Calculated properties

crystal, symmetry, method, result
Y2Fe2Ga2C (yttrium iron gallium carbide), "C2/m, monoclinic", PBEsol, calculated density 6.57 g cm⁻³; ΔE vs. competing phases -19 meV atom⁻¹; density of states at the Fermi energy 0.49 per eV per atom
RbCaSb (rubidium calcium antimonide), "P4/nmm, tetragonal", r2SCAN, calculated density 3.33 g cm⁻³; ΔE vs. competing phases -97 meV atom⁻¹; cohesion energy 2.79 eV atom⁻¹
TlMgAsO4·6H2O, "Pmn2_1, orthorhombic", r²SCAN+rVV10, calculated density 3.30 g cm⁻³; ΔE vs. competing phases -1 meV atom⁻¹; cohesion energy 3.85 eV atom⁻¹
GeSi2S6, C2/c, r²SCAN+rVV10, calculated density 2.67 g cm⁻³; ΔE vs. competing phases 52 meV atom⁻¹; cohesion energy 4.14 eV atom⁻¹